compound	symmetry	case	functional	remark	ω_max(Γ) [cm^-1]
InSiTe3	P-31m	-	LDA	without LO-TO splitting	490
Au2SnTe3	Cmc2_1, No. 36	-	HSE06+D3(BJ)	doubtful: the cells may differ in a second way, such as a distortion that only some of them made, so their differences needn't come from the stated change; without LO-TO splitting	205
NaYBi2O6	R3	-	SevenNet-0 (machine-learned potential)	without LO-TO splitting	450
HfHgS2	R-3m, No. 166	-	PET-OMAD-S (machine-learned potential)	without LO-TO splitting	321
ordered GaP0.6Sb0.4	R3m, No. 160	-	PBEsol	without LO-TO splitting	354
SrHgSi	P6_3/mmc, No. 194	-	PBEsol	without LO-TO splitting	268
CsKRb2Ag4Te4	I4mm	-	PBEsol	without LO-TO splitting	134
NaCdIrH6	F-43m, No. 216	-	MACE-MPA-0 (machine-learned potential)	without LO-TO splitting	2082
ZnSiO3	Amm2, No. 38	-	PBEsol	without LO-TO splitting	976
InSbS3	Cmc2_1, No. 36	-	rVV10	without LO-TO splitting	294
Hf2Nb2N3	Imm2, No. 44	-	MACE-MPA-0 (machine-learned potential)	without LO-TO splitting	529
HgMg4Se4Te	Imm2	-	PBEsol	without LO-TO splitting	306
PdPt3Ag	C2/c, No. 15	-	PBEsol	without LO-TO splitting	215
LiHfCu4	F-43m, No. 216	-	PBEsol	without LO-TO splitting	366
CaZrIr2	P4/mmm, No. 123	-4.5% biaxial strain in the (001) plane, other dimensions held	HSE06	without LO-TO splitting	291
NbRh2Al	P4/mmm, No. 123	-	r²SCAN	without LO-TO splitting	340